| Crystal | Space group | Case | Theory | Remark | Result | lab value |
|---|---|---|---|---|---|---|
| SrCaPt₃Zn | R3m, #160 | - | r²SCAN | without LO-TO splitting | highest Γ-point phonon frequency 218 cm⁻¹ | - |
| SrMgAgBi | F-43m | - | vdW-DF3-opt1 | - | calculated band gap 0.00 eV | - |
| Cr4N | Cmmm | at 7.5 GPa | r²SCAN | - | first-shell N bond distance (max.) 1.917 Å; ΔV/V -2.412 % | - |
| CaCuNiGa₂ | I4̄m2, #119 | - | r²SCAN | - | density of states within about 0.2 eV of the Fermi energy 0.504 states/eV per atom; direction-averaged Drude plasma frequency 5.984 eV; ab-plane unscreened plasma frequency 6.195 eV; product of resistivity and electron mean free path, averaged over directions 9.673 10⁻¹⁶ Ω m²; basal-plane ρλ 8.719 10⁻¹⁶ Ω m² | - |
| CdP2 | P63/mmc | - | GGA-PBEsol | - | density of states within about 0.2 eV of the Fermi energy 0.124 states/eV per atom | - |
| CuAu-ordered copper gallium sulfide | P4̄m2, #115 | - | mBEEF | - | calculated band gap 0.98 eV | CuGaS2 (phase not stated): band gap 2.55 eV (single crystal, 10 K, exciton continuum energy, A exciton series) |
| Mg₂LaHgP₃ | P6₃/mmc, #194 | - | CAM-B3LYP | - | cell volume per atom 24.2 Å^3/atom | - |
| CaSbS2Br | C2/m | - | r2SCAN+D3(BJ) | - | wavenumber of the lowest-lying optical phonon at the Brillouin zone centre (negative if imaginary) 28.99 cm⁻¹; average lattice thermal conductivity at 300 K 1.511 W/m-K; orientation-averaged phonon thermal conductivity at 300 K for isotopically pure material 1.517 W/m-K | - |